Calculations on a substrate-free Hf$_{0.5}$Zr$_{0.5}$O$_2$ film with a thickness of 6 cation layers, cut parallel to the (001) plane of the polar Pca21 crystal (polar along c, alternating Hf/Zr cation planes, 26 Å² surface cell with 2 HCl added per face, faces named after the polarization direction as cut) with r²SCAN on r²SCAN+rVV10 geometries (remark: not checked against measurements; the film left that phase as it relaxed, and what it became depends on the search; sensitive to the arrangement of H) yield a vacuum level at the polarization's positive face minus that at its negative face of 0.00 eV.

With r²SCAN+rVV10, we obtain for a free-standing (0001) film of 6 cation layers cut from wurtzite (P63mc) AlN (2×2 cell, with 2 × (Cl⁻ added on the positive face and H⁺ added on the negative face) per 33 Å² cell) (remark: not checked against measurements; sensitive to the arrangement of H) a vacuum level at the polarization's positive face minus that at its negative face of -1.12 eV.

With PBEsol on r²SCAN+rVV10 geometries, we obtain for a substrate-free HfO$_2$ film with a thickness of 5 cation layers, cut parallel to the (111) plane of the polar Pca21 crystal (polar axis c, in-plane lattice relaxed, with areas as cut, with 1 × (OH⁻ added on the positive face and H⁺ added on the negative face) per 45 Å² cell) (remark: not checked against measurements; sensitive to the arrangement of H) a vacuum level at the polarization's positive face minus that at its negative face of 0.05 eV.

Calculations on a free-standing (111) film of 5 cation layers cut from polar orthorhombic (Pca21) ZrO2 (polar axis c, with 1 × (O replaced by N on the positive face and H⁺ added on the negative face) per 46 Å² cell) with r²SCAN+rVV10 (remark: not checked against measurements; sensitive to the arrangement of H) yield a vacuum level at the polarization's positive face minus that at its negative face of 0.41 eV and a change in ionisation energy from the bare film (from the bulk band edge, mean of both faces) of -0.80 eV.